Computed values

1. Han purple (BaCuSi₂O₆) (I4/mmm), neutral copper-on-silicon antisite, 40-atom host supercell, chemical potentials taken from the elemental phases: r2SCAN formation energy 8.95 eV